According to PBEsol, ScCo₂Pb (Fm3̄m) has a magnetization M of 0.27 μB per atom.